Calculated properties

Formula & Symmetry & System & Functional & Remark & Result & measured \\
\hline
NaGeSb & P63mc & - & PET-OMAD-S (machine-learned potential) & - & C44 12.03 GPa; Voigt-Reuss-Hill Poisson ratio ν_VRH 0.257; longitudinal wave velocity of the polycrystalline aggregate 3.365 km/s; speed of sound (shear waves, polycrystal) 1.925 km/s; Debye characteristic temperature from elastic data 211.5 K & - \\
In₃Al₂N₂P₃ & R3m, #160 & biaxially strained by -3% in the (0001) plane & GAM & - & volume 18.9 Å^3/atom & - \\
Ir₈Ni & I4/mmm, #139 & - & r²SCAN & - & lattice parameter along the a axis 8.106 Å; unit-cell parameter c 3.825 Å; crystallographic density Dx 21.10 g/cm3; mean nearest-neighbor separation 2.698 Å; shortest Ir–neighbor distance in the first coordination shell 2.698 Å; maximum first-shell Ir–neighbour separation r_max 2.709 Å & - \\
CrNi6Sn & P4/mmm & -1% uniaxial strain along [001] & r²SCAN & - & magnetization M 0.27 μ_B/atom & - \\
CdZnGeSe₄ & I4̄, #82 & (001) biaxial strain, ε∥ = -4.5%, ε⊥ = 0 & PBEsol+D3 & doubtful & harmonic mean of the directional hole effective masses 0.524 m₀ & - \\
Sn₃SbO₄F₃ & R3, #146 & - & LAK & - & calculated Eg^dir 3.501 eV & - \\
BaSnO2 & Pmmn & - & mBEEF & - & median of the optical transition energies 5.889 eV & - \\
ordered ScAs₀.₅Sb₀.₅ & R3̄m, #166 & - & MACE-MPA-0 (machine-learned potential) & - & volume 23.0 Å^3/atom & - \\
WCr₁₀ & C2/m, #12 & (010) biaxial strain, ε∥ = +1%, ε⊥ = 0 & HSE06 & - & electronic density of states near the Fermi level (within about 0.4 eV) 0.441 states/eV per atom; E_strain 4.954 meV/atom; mean in-plane stress σ∥ (positive = tensile) 6.701 GPa & - \\
CaAg₂PbSSe₃ & P1, #1 & - & mTASK & - & calculated bandgap energy 0.00 eV & - \\
MgCuInTe₃ & Cm, #8 & - & WC & doubtful & harmonic mean of the directional hole effective masses 0.211 m₀ & - \\
V₃Ag & Pm3̄m, #221 & under an applied pressure of 2.5 GPa & r²SCAN & - & volume 14.1 Å^3/atom & - \\
IrCuS₄ & Cmmm, #65 & - & LDA & - & E_form -0.15 eV per atom & - \\
BiSbTe₃ & - & ultrathin sheet & PBEsol & - & conduction band minimum below the vacuum level 4.37 eV & - \\
Ge₅Si₁₀C & P3m1, #156 & biaxially strained by -1% in the (0001) plane & r²SCAN & - & ε⊥ (normal to the (0001) plane) 0.304 % & - \\
D023 MnPd₃ & I4/mmm, #139 & biaxially strained by -1% in the (100) plane & PBEsol & - & electronic density of states near the Fermi level (within about 0.2 eV) 0.934 states/eV per atom; near-EF spin polarization 2.17 %; largest atomic spin magnetic moment 3.845 μ_B; E_strain 1.447 meV/atom; mean in-plane stress σ∥ (positive = tensile) -1.665 GPa & unstrained MnPd3 (tetragonal, I4/mmm): ordered moment = 4.1 μB (for Mn, 77 K) \\